Computed values

## MnCoB4(110) surface in No. 25, 7.1 Å slab
GGA-PBEsol results
remark: doubtful
mean NN distance: 1.812 Å
z_max − z_min of the slab's atomic positions: 5.366 Å
shortest interatomic contact: 1.682 Å

## Mg4Ag3Au in No. 229
PET-MAD-S 1.6 (machine-learned potential) results
heat of formation: -0.33 eV/atom

## Mg2AsCl(11-20) surface in No. 160, 4.4 Å slab
GGA-PBEsol results
electron affinity χ: 3.74 eV

## SnBiSbTe4 in No. 12, 2D slab, 1 monolayer
rVV10 results
cleaving energy: 0.42 J m-2

## Cd2AsCl in P3m1
GGA-PBE results
incompressibility: 24 GPa

## Rb2TaNbO6 in No. 107
optB86b-vdW results
remark: doubtful
m_h* (harmonic average over directions): 1.623 m_e

## L12 Ni3Fe in No. 221, Zn_Fe center, 25% Zn-doped
GGA-PBEsol results
unit cell dimension a: 3.492 Å
mean dopant-site bond length (CN = 12): 2.490 Å
relative change in volume per atom: 0.463 %

## YCI, Cl_C center in a sheet, 12.5% Cl-doped
GGA-PBE results
electronic density of states near the Fermi level (within about 0.4 eV): 0.280 states/eV per atom

## NaBi in No. 123
GGA-PBE results
heat of formation: -0.32 eV/atom
expt.: formation enthalpy = -15.6 kcal/mol (298 K)

## Al3GaP3As in No. 38
GGA-PBEsol results
ρ_calc: 3.144 g/cc
mean NN distance: 2.377 Å
unit cell dimension a: 3.905 Å
unit-cell parameter b: 7.808 Å
c lattice constant: 11.04 Å
Ga–neighbour distance averaged over the 4 closest atoms: 2.393 Å

## B2CTe in No. 160, 2D slab, 4L
rev-vdW-DF2 results
remark: doubtful
work function φ: 3.26 eV

## Al2Ti(111) surface in No. 225, 10.7 Å slab
GGA-PBE results
theoretical energy gap: 0.00 eV